Relaxed structures from a DFT study of K on Sn's site in Zn2SnO4 (P4122)

They can include metastable forms and reference structures, such as a clean host or a free molecule. Learned potentials proposed many of the starting structures, and made any amorphous part.

A periodic cell (KO64Sn15Zn32, atomic moments summing to 0.9 μB), relaxed in r2SCAN with forces of up to 0.48 eV/Å left:
112
Lattice="6.133 6.133 -8.6148 6.133 -6.133 -8.6148 -6.133 6.133 -8.6148" pbc="T T T"
Zn 4.795 6.161 -23.716
O 6.061 4.57 -23.646
O 4.557 3.23 -21.646
O 4.589 6.084 -21.631
Zn 6.135 4.754 -21.53
O 7.702 3.184 -21.421
Zn 4.586 7.675 -20.487
O 2.949 4.569 -19.484
O 6.193 4.583 -19.453
Sn 7.534 3.065 -19.369
O 6.125 1.57 -19.265
O 9.029 1.567 -19.291
O 2.948 7.713 -19.307
Zn 4.593 4.583 -18.289
O 1.206 3.156 -17.419
O 7.622 0.118 -17.264
O 7.765 2.961 -17.308
O 1.546 6.205 -17.307
O 1.578 9.009 -17.33
O 10.769 0.121 -17.199
Sn 9.193 1.422 -17.229
K 3.026 1.668 -17.196
O 4.583 6.201 -17.158
Sn 3.066 7.522 -17.234
Zn 6.198 1.637 -17.148
O 4.891 3.129 -17.047
Zn 1.535 4.596 -16.171
Zn 7.639 4.603 -16.155
Zn 1.568 10.388 -15.93
O 0.012 1.572 -15.201
O 9.37 1.567 -15.169
O 3.182 7.714 -15.159
O 5.963 -1.482 -15.092
O 6.074 1.527 -15.128
Sn -1.4 3.066 -15.095
Zn 4.769 6.129 -15.067
Zn -1.36 6.151 -15.087
O -0.058 7.739 -15.137
Sn -1.466 9.214 -15.086
O 9.326 -1.548 -15.022
Sn 4.709 3.083 -15.027
O -0.064 4.588 -15.006
O 3.181 4.566 -14.977
O 3.173 -1.642 -14.854
Zn 4.636 0.073 -14.914
O 6.09 4.595 -14.945
O 3.348 1.57 -14.803
Zn 1.603 1.556 -13.96
Zn 7.706 1.555 -14.019
Zn 1.545 7.677 -13.979
O 4.568 -2.952 -12.971
Zn 6.152 -1.35 -12.962
O -1.571 3.182 -13.044
O -1.573 6.053 -13.012
O 4.543 6.104 -12.971
O 7.669 -2.847 -12.919
Sn 9.209 -1.407 -12.938
O 4.578 -0.09 -12.858
O 7.72 -0.031 -12.88
O 7.692 3.184 -12.878
O 4.6 3.295 -12.926
Sn 3.053 4.727 -12.907
Zn -0.006 4.759 -12.929
Zn 6.113 4.789 -12.883
Sn 3.083 -1.456 -12.821
O 1.567 -0.082 -12.833
O 1.571 3.234 -12.815
O 1.543 6.087 -12.835
Zn 4.566 1.597 -11.859
Zn -1.608 7.686 -11.874
Zn 4.56 7.687 -11.827
O -3.17 4.485 -10.998
O -3.339 7.705 -11.002
O 6.173 -1.539 -10.909
Sn 7.561 -3.047 -10.82
O 2.918 -1.595 -10.787
Zn 1.354 0.016 -10.759
Zn 7.49 -0.003 -10.785
Sn 1.464 3.083 -10.761
Sn 7.584 3.068 -10.809
O 0.071 4.571 -10.818
O 2.939 4.588 -10.823
O 6.306 4.657 -10.75
Zn 1.339 6.161 -10.75
O 6.196 -4.607 -10.722
O 0.055 1.607 -10.712
O 2.928 1.589 -10.681
O 6.194 1.598 -10.728
Zn -1.568 4.257 -9.917
Zn 4.629 -1.529 -9.696
Zn 4.625 4.614 -9.698
Zn 6.052 -4.49 -8.709
O 1.553 0.089 -8.668
O 1.578 2.954 -8.691
O -3.747 5.469 -8.693
O 4.578 0.09 -8.566
Zn 0 1.401 -8.602
Sn 3.065 1.444 -8.619
Zn 6.13 1.404 -8.633
O -2.377 5.489 -8.552
O 4.488 -3.17 -8.54
O -1.581 2.876 -8.518
O 4.552 2.954 -8.542
Zn 1.507 4.61 -7.536
O 3.203 1.588 -6.555
O -0.064 1.595 -6.507
O 3.213 -1.595 -6.446
Sn -1.453 3.066 -6.425
Zn 1.563 1.595 -5.379
Sn 3.047 -1.459 -4.414
O 1.556 -0.087 -4.369
Zn 1.511 0.071 -2.311

A periodic cell (KO160Sn39Zn80, charge -3), relaxed in r2SCAN with forces of up to 0.10 eV/Å left:
280
Lattice="6.133 12.266 -8.6148 6.133 12.266 8.6148 12.266 -6.133 -8.6148" pbc="T T T"
Zn 17.064 6.132 -15.087
O 18.357 7.698 -15.077
O 16.799 3.191 -12.988
O 16.827 6.073 -12.962
O 16.824 9.342 -12.999
Sn 15.331 4.702 -12.922
O 13.827 6.072 -12.868
O 13.862 9.325 -12.852
Zn 18.407 10.89 -12.916
O 19.965 9.363 -12.815
Zn 16.851 7.699 -11.854
O 12.337 10.671 -10.882
O 15.201 10.675 -10.86
Zn 13.637 -0.025 -10.759
Sn 13.693 3.06 -10.776
O 12.323 4.562 -10.824
O 15.183 4.558 -10.85
Zn 13.64 6.128 -10.768
Sn 13.704 9.188 -10.782
Sn 19.833 9.213 -10.762
O 18.459 10.714 -10.806
Zn 19.789 12.277 -10.769
O 12.321 1.567 -10.716
O 15.189 1.587 -10.687
O 12.328 7.687 -10.726
O 15.198 7.704 -10.687
O 18.457 7.709 -10.703
O 18.473 13.846 -10.718
O 21.339 13.86 -10.684
Zn 10.708 4.562 -9.695
Zn 16.829 4.585 -9.694
Zn 10.743 10.694 -9.674
Zn 16.831 10.723 -9.696
O 7.311 12.033 -8.809
O 13.548 -3.08 -8.746
O 13.824 0.081 -8.665
O 13.838 2.937 -8.706
O 13.827 6.196 -8.671
O 7.708 8.995 -8.699
O 13.834 9.07 -8.708
O 13.891 12.336 -8.703
O 19.985 12.341 -8.667
O 19.987 15.203 -8.696
Zn 12.352 -4.765 -8.607
O 10.706 0.049 -8.561
Zn 12.264 1.372 -8.616
Sn 15.327 1.435 -8.62
O 10.708 6.16 -8.557
O 16.823 6.202 -8.563
Sn 9.206 7.535 -8.615
Zn 12.259 7.513 -8.613
Zn 18.395 7.519 -8.608
Sn 15.321 7.578 -8.615
O 16.857 12.341 -8.573
Zn 12.188 13.641 -8.62
Zn 18.415 13.648 -8.613
Sn 15.349 13.714 -8.634
Sn 21.485 13.718 -8.621
O 10.689 2.918 -8.53
O 10.7 8.996 -8.525
O 16.813 9.068 -8.539
O 16.853 15.201 -8.537
O 11.098 12.037 -8.419
Zn 13.813 -1.588 -7.565
Zn 7.668 10.692 -7.553
Zn 13.742 10.762 -7.552
Zn 7.689 4.559 -7.543
Zn 13.817 4.574 -7.546
Zn 19.96 10.725 -7.529
Zn 19.966 16.849 -7.537
O 15.459 1.586 -6.552
O 15.46 7.717 -6.552
O 15.498 13.846 -6.552
O 9.342 -4.554 -6.523
Sn 10.855 -3.071 -6.462
Zn 10.891 -0.005 -6.459
O 9.339 1.573 -6.546
O 12.206 1.567 -6.511
Sn 10.833 3.062 -6.461
Zn 10.887 6.131 -6.455
Zn 17.024 6.144 -6.463
O 6.072 7.69 -6.506
O 9.342 7.679 -6.54
O 12.201 7.683 -6.507
O 18.335 7.717 -6.516
Sn 10.827 9.2 -6.458
Sn 16.951 9.215 -6.469
Zn 10.892 12.289 -6.467
Zn 17.002 12.275 -6.468
O 12.274 13.838 -6.464
O 18.349 13.84 -6.517
O 21.606 13.846 -6.549
Sn 10.842 15.306 -6.465
Sn 16.973 15.337 -6.466
Zn 17.013 18.392 -6.462
O 9.342 -1.576 -6.372
O 12.201 -1.549 -6.377
O 9.336 4.542 -6.379
O 12.205 4.561 -6.408
O 15.456 4.554 -6.386
Sn 4.7 9.194 -6.447
O 9.302 10.64 -6.364
O 15.448 10.696 -6.385
O 18.321 10.72 -6.437
O 15.471 16.816 -6.377
O 18.343 16.838 -6.408
O 21.597 16.81 -6.367
O 12.247 10.631 -6.295
O 6.067 10.675 -6.343
O 12.219 16.855 -6.338
O 9.5 13.815 -6.186
Zn 7.686 1.552 -5.383
Zn 13.829 1.55 -5.386
Zn 7.7 7.689 -5.391
Zn 13.816 7.699 -5.385
Zn 7.761 13.828 -5.387
Zn 13.853 13.815 -5.375
Zn 19.963 13.825 -5.39
Zn 19.964 19.951 -5.394
O 10.704 -0.056 -4.353
O 4.569 3.226 -4.41
O 10.693 3.205 -4.394
O 16.8 3.199 -4.414
O 4.563 6.077 -4.369
O 10.698 6.059 -4.355
O 16.81 6.079 -4.393
O 10.658 9.3 -4.379
O 16.799 9.333 -4.411
O 16.828 12.212 -4.376
O 16.834 15.472 -4.392
O 16.832 18.333 -4.361
O 10.685 18.369 -4.357
Zn 6.139 -1.379 -4.324
Sn 9.205 -1.432 -4.308
O 7.706 -0.063 -4.262
Sn 9.193 4.693 -4.309
Sn 15.328 4.701 -4.31
Zn 6.126 4.756 -4.309
Zn 12.266 4.754 -4.306
O 7.7 6.072 -4.262
O 13.825 6.073 -4.258
O 19.926 9.41 -4.277
Sn 9.197 10.824 -4.304
Sn 15.335 10.826 -4.307
Zn 6.129 10.891 -4.289
Zn 12.276 10.875 -4.281
Zn 18.407 10.896 -4.325
O 10.727 12.146 -4.275
O 19.98 12.233 -4.258
O 10.738 15.543 -4.332
Sn 9.207 16.966 -4.314
Zn 12.253 17.032 -4.29
Sn 15.332 16.957 -4.307
Zn 18.398 17.022 -4.308
O 13.838 -0.049 -4.242
O 7.717 3.199 -4.233
O 13.84 3.206 -4.224
O 7.703 9.32 -4.208
O 13.855 9.321 -4.202
O 7.693 12.193 -4.219
O 13.854 12.207 -4.223
O 13.876 15.458 -4.206
O 19.971 15.476 -4.227
O 13.84 18.335 -4.244
Zn 10.7 13.84 -3.288
Zn 4.513 1.556 -3.232
Zn 10.716 1.562 -3.232
Zn 4.567 7.673 -3.222
Zn 10.701 7.677 -3.224
Zn 16.82 7.69 -3.244
Zn 16.845 13.819 -3.239
Zn 10.723 19.973 -3.235
Zn 16.839 19.961 -3.238
O 2.775 1.554 -2.423
O 18.443 10.721 -2.273
O 6.183 1.559 -2.151
Sn 7.549 3.057 -2.154
Sn 13.715 3.081 -2.151
O 2.936 4.572 -2.233
O 6.201 4.577 -2.235
O 9.061 4.554 -2.246
O 12.33 4.572 -2.206
O 15.21 4.563 -2.237
Zn 7.505 6.124 -2.152
O 6.186 10.697 -2.191
O 9.05 10.671 -2.22
O 12.334 10.689 -2.181
O 15.204 10.678 -2.23
Zn 7.512 12.271 -2.152
Zn 13.643 12.262 -2.152
Sn 13.701 15.326 -2.152
O 9.057 16.842 -2.226
O 12.343 16.838 -2.182
O 15.204 16.811 -2.233
Zn 13.654 18.404 -2.155
Sn 13.709 21.47 -2.151
Zn 7.481 -0.008 -2.139
O 9.071 1.588 -2.092
Zn 13.655 6.136 -2.15
O 6.186 7.693 -2.094
O 9.05 7.695 -2.063
O 12.321 7.695 -2.098
O 15.175 7.697 -2.06
O 18.395 7.705 -2.147
Sn 7.557 9.192 -2.148
Sn 13.707 9.194 -2.142
Sn 19.826 9.174 -2.142
O 12.322 13.832 -2.1
O 15.204 13.841 -2.064
O 9.062 13.857 -2.066
O 12.333 19.956 -2.102
O 15.201 19.951 -2.073
Zn 10.7 4.575 -1.089
Zn 16.93 4.63 -1.067
Zn 10.7 10.709 -1.085
Zn 16.891 10.677 -1.081
Zn 10.706 16.848 -1.086
Zn 4.586 4.538 -1.042
O 7.779 2.951 -0.103
O 7.704 9.051 -0.077
O 13.82 9.051 -0.071
O 7.695 12.329 -0.052
O 13.832 12.318 -0.051
O 7.711 15.204 -0.076
O 13.851 15.179 -0.081
O 13.837 18.429 -0.052
K 3.07 1.273 0.003
O 4.564 6.213 0.048
O 7.69 6.179 -0.045
O 13.812 6.196 -0.046
Zn 6.131 7.502 0.005
Zn 12.255 7.508 -0.005
Sn 9.188 7.551 0.004
Sn 15.324 7.568 0.019
Zn 12.264 13.639 -0.007
Sn 9.197 13.704 0.002
Sn 15.338 13.682 -0.001
Zn 12.28 19.773 0.002
O 4.856 3.052 0.139
O 10.693 6.185 0.051
O 16.784 6.195 0.092
O 4.542 9.071 0.075
O 10.676 9.051 0.077
O 16.758 9.078 0.105
O 10.693 12.325 0.054
O 10.688 15.199 0.081
O 10.708 18.465 0.05
O 10.703 21.343 0.092
Zn 7.64 4.543 1.09
Zn 7.688 10.706 1.076
Zn 13.838 10.697 1.079
Zn 4.747 6.107 2.143
O 6.064 7.699 2.097
O 9.338 7.696 2.068
O 12.202 7.689 2.1
Sn 4.687 9.196 2.142
Sn 10.833 9.194 2.145
O 12.207 13.834 2.089
O 9.333 13.853 2.07
O 3.196 4.569 2.238
O 6.057 10.694 2.181
O 9.339 10.671 2.221
O 12.21 10.691 2.191
Zn 10.884 12.263 2.152
Sn 10.829 15.336 2.152
O 9.344 16.837 2.229
O 12.21 16.831 2.197
Zn 10.885 18.394 2.154
Zn 7.685 7.677 3.227
Zn 7.689 13.841 3.287
O 10.694 9.322 4.206
O 10.708 12.188 4.219
Sn 9.199 10.825 4.305
Zn 6.124 10.877 4.282
O 7.671 12.15 4.278
Sn 9.193 16.961 4.318
O 7.737 9.303 4.383
O 6.157 10.637 6.295
O 9.102 10.643 6.366
Zn 7.522 12.296 6.469

A periodic cell (KO160Sn39Zn80, charge -1), relaxed in r2SCAN with forces of up to 0.11 eV/Å left:
280
Lattice="6.133 12.266 -8.6148 6.133 12.266 8.6148 12.266 -6.133 -8.6148" pbc="T T T"
O 18.386 7.718 -15.171
Zn 17.087 6.143 -15.095
O 16.836 3.212 -13.018
O 16.859 6.073 -12.991
O 16.801 9.327 -12.986
Sn 15.349 4.709 -12.935
O 13.841 6.073 -12.874
Zn 18.387 10.894 -12.897
O 13.83 9.329 -12.832
O 19.951 9.354 -12.812
Zn 16.844 7.677 -11.837
O 15.198 4.564 -10.866
Zn 13.642 -0.013 -10.769
Sn 13.71 3.062 -10.787
O 12.333 4.559 -10.838
Zn 13.643 6.126 -10.772
Sn 13.696 9.188 -10.763
Sn 19.828 9.199 -10.756
O 12.306 10.676 -10.809
O 15.169 10.689 -10.836
O 18.448 10.7 -10.801
Zn 19.776 12.263 -10.76
O 12.33 1.571 -10.729
O 15.207 1.594 -10.691
O 12.321 7.688 -10.72
O 15.191 7.703 -10.681
O 18.451 7.697 -10.699
O 18.462 13.833 -10.71
O 21.333 13.846 -10.684
Zn 10.669 10.512 -9.782
Zn 10.72 4.531 -9.706
Zn 16.832 4.582 -9.689
Zn 16.826 10.693 -9.691
O 13.391 -2.918 -8.819
Zn 12.181 -4.488 -8.688
O 13.83 0.107 -8.678
O 13.846 2.951 -8.711
O 13.832 6.188 -8.669
O 7.713 8.946 -8.706
O 13.84 9.065 -8.692
O 8.456 11.795 -8.699
O 19.975 12.33 -8.664
O 13.753 12.376 -8.661
O 19.986 15.189 -8.696
O 10.714 0.046 -8.562
Zn 12.264 1.387 -8.622
Sn 15.335 1.46 -8.616
O 10.719 6.126 -8.55
O 16.828 6.194 -8.557
Sn 9.213 7.486 -8.613
Zn 12.265 7.485 -8.606
Zn 18.4 7.507 -8.6
Sn 15.328 7.565 -8.609
O 16.817 12.314 -8.572
Zn 18.405 13.633 -8.613
Sn 15.333 13.691 -8.637
Sn 21.481 13.704 -8.622
Zn 12.328 13.886 -8.553
O 10.695 2.904 -8.529
O 10.705 8.95 -8.518
O 16.814 9.055 -8.53
O 9.963 11.816 -8.531
O 16.845 15.171 -8.544
Zn 13.776 -1.507 -7.545
Zn 7.697 4.532 -7.538
Zn 13.83 4.574 -7.532
Zn 13.772 10.734 -7.535
Zn 19.957 10.707 -7.539
Zn 19.967 16.821 -7.531
Zn 7.739 10.501 -7.443
O 15.466 13.837 -6.565
O 21.613 13.853 -6.556
O 9.356 -4.574 -6.526
Zn 10.877 -0.005 -6.453
O 9.342 1.557 -6.546
O 12.209 1.556 -6.509
O 15.467 1.594 -6.54
Sn 10.837 3.051 -6.458
Zn 17.033 6.132 -6.454
O 6.084 7.699 -6.517
O 9.345 7.659 -6.535
O 12.215 7.683 -6.498
O 15.47 7.698 -6.543
O 18.34 7.704 -6.51
Sn 4.707 9.197 -6.475
Sn 16.957 9.196 -6.461
O 12.116 10.745 -6.461
Zn 10.687 12.279 -6.46
Zn 16.991 12.267 -6.471
O 12.203 13.758 -6.518
O 18.337 13.824 -6.521
Sn 16.963 15.323 -6.473
Zn 17.015 18.377 -6.465
Sn 10.833 -3.063 -6.437
O 9.32 -1.585 -6.355
O 12.183 -1.55 -6.355
O 9.343 4.529 -6.377
O 12.216 4.55 -6.398
O 15.474 4.552 -6.369
Zn 10.897 6.112 -6.446
Sn 10.827 9.17 -6.44
O 6.098 10.684 -6.424
O 15.44 10.675 -6.387
O 18.313 10.713 -6.443
Sn 10.859 15.323 -6.397
O 15.468 16.807 -6.384
O 18.345 16.819 -6.416
O 21.63 16.833 -6.391
O 9.309 10.571 -6.25
O 12.236 16.856 -6.289
O 9.476 13.84 -6.18
Zn 7.69 1.539 -5.393
Zn 13.829 1.55 -5.384
Zn 7.699 7.674 -5.38
Zn 13.834 7.682 -5.38
Zn 7.735 13.812 -5.354
Zn 13.822 13.796 -5.395
Zn 19.964 13.83 -5.403
Zn 19.963 19.951 -5.39
O 4.57 3.22 -4.411
O 10.696 3.187 -4.388
O 16.84 3.219 -4.376
O 10.71 6.049 -4.353
O 4.575 6.085 -4.38
O 16.836 6.067 -4.356
O 10.721 9.295 -4.356
O 16.8 9.316 -4.401
Zn 18.409 10.932 -4.365
O 16.811 12.217 -4.393
O 16.833 15.459 -4.404
O 16.837 18.314 -4.37
O 10.671 18.361 -4.355
Zn 6.118 -1.401 -4.314
Sn 9.179 -1.434 -4.29
O 10.68 -0.064 -4.341
Sn 9.205 4.68 -4.311
Zn 12.278 4.738 -4.303
Sn 15.34 4.696 -4.302
Zn 6.134 4.755 -4.325
O 7.711 6.057 -4.261
O 19.934 9.406 -4.303
Sn 15.336 10.819 -4.307
Zn 6.151 10.869 -4.301
Zn 12.271 10.887 -4.331
O 10.717 12.147 -4.269
O 13.835 12.188 -4.256
O 19.992 12.238 -4.266
O 10.73 15.535 -4.308
Sn 15.331 16.94 -4.315
Sn 9.188 16.965 -4.304
Zn 18.409 17.011 -4.319
Zn 12.252 17.05 -4.254
O 7.671 -0.067 -4.237
O 13.822 -0.052 -4.238
O 7.718 3.182 -4.234
O 13.855 3.2 -4.216
O 13.839 6.066 -4.249
O 7.71 9.303 -4.189
O 13.832 9.333 -4.23
Sn 9.219 10.793 -4.225
O 7.702 12.169 -4.215
O 13.864 15.435 -4.221
O 19.993 15.479 -4.242
O 13.852 18.332 -4.235
Zn 10.699 13.826 -3.253
Zn 16.84 19.934 -3.25
Zn 4.518 1.547 -3.246
Zn 10.706 1.549 -3.219
Zn 4.578 7.694 -3.242
Zn 10.71 7.659 -3.213
Zn 16.848 7.675 -3.223
Zn 16.846 13.818 -3.242
Zn 10.711 19.964 -3.234
O 2.797 1.592 -2.384
O 6.207 4.575 -2.25
O 18.42 10.736 -2.338
Sn 7.556 3.06 -2.17
O 9.07 4.537 -2.249
O 2.94 4.566 -2.243
O 12.339 4.561 -2.203
O 15.223 4.553 -2.226
Zn 7.513 6.123 -2.157
Zn 13.665 6.122 -2.154
Sn 13.702 9.189 -2.154
Sn 19.805 9.205 -2.215
O 6.185 10.686 -2.192
O 9.053 10.65 -2.175
O 12.334 10.682 -2.192
O 15.198 10.674 -2.241
Zn 13.635 12.25 -2.16
Sn 13.706 15.31 -2.159
O 9.048 16.831 -2.223
O 12.348 16.828 -2.181
O 15.209 16.788 -2.243
Zn 13.666 18.384 -2.152
Sn 13.719 21.44 -2.167
Zn 7.446 0.004 -2.135
O 6.143 1.572 -2.058
O 9.04 1.557 -2.086
Sn 13.711 3.064 -2.148
O 18.463 7.637 -2.099
O 6.18 7.68 -2.091
O 9.052 7.684 -2.062
O 12.339 7.674 -2.099
O 15.197 7.7 -2.058
Sn 7.547 9.177 -2.129
Zn 7.499 12.258 -2.143
O 9.054 13.842 -2.066
O 12.325 13.821 -2.102
O 15.203 13.821 -2.073
O 15.21 19.933 -2.073
O 12.331 19.957 -2.112
Zn 4.609 4.6 -1.068
Zn 10.707 4.553 -1.085
Zn 16.9 4.613 -1.082
Zn 10.731 10.693 -1.059
Zn 16.89 10.714 -1.11
Zn 10.706 16.84 -1.088
O 7.803 2.973 -0.104
O 7.689 6.175 -0.051
O 7.703 9.032 -0.067
O 13.819 9.032 -0.079
O 7.698 12.321 -0.052
O 13.836 12.305 -0.057
O 7.709 15.19 -0.074
O 13.856 15.165 -0.087
O 13.838 18.4 -0.058
K 3.021 1.804 0.041
O 10.703 6.167 0.047
O 13.852 6.166 -0.049
O 16.912 6.254 0.044
Zn 6.13 7.502 0.014
Sn 9.196 7.536 0.003
Zn 12.268 7.482 -0.013
Sn 15.324 7.557 0.02
Zn 12.272 13.633 -0.009
Sn 9.202 13.694 -0.001
Sn 15.339 13.671 -0.007
O 10.712 18.462 0.045
Zn 12.285 19.754 -0.008
O 4.56 6.222 0.063
O 10.692 9.026 0.069
O 4.556 9.079 0.09
O 16.71 9.116 0.109
O 10.704 12.32 0.054
O 10.69 15.192 0.076
O 10.699 21.343 0.071
O 4.967 3.174 0.199
Zn 7.637 4.577 1.103
Zn 7.677 10.697 1.064
Zn 13.831 10.687 1.065
O 6.066 7.685 2.106
O 9.348 7.685 2.066
O 12.22 7.668 2.088
Sn 10.854 9.173 2.13
Zn 10.899 12.26 2.146
O 9.344 13.842 2.066
O 12.212 13.831 2.087
Sn 10.832 15.333 2.146
Zn 10.895 18.397 2.145
O 3.183 4.551 2.241
Zn 4.742 6.109 2.151
Sn 4.709 9.196 2.163
O 6.072 10.697 2.201
O 9.35 10.652 2.181
O 12.213 10.681 2.19
O 9.347 16.834 2.221
O 12.213 16.829 2.194
Zn 7.689 7.664 3.221
Zn 7.701 13.831 3.257
O 10.693 9.302 4.188
Sn 9.187 10.797 4.23
O 10.701 12.173 4.221
Zn 6.141 10.9 4.341
O 7.695 12.161 4.285
Sn 9.207 16.973 4.301
O 7.683 9.304 4.363
O 9.101 10.576 6.254
O 6.298 10.754 6.471
Zn 7.726 12.29 6.478
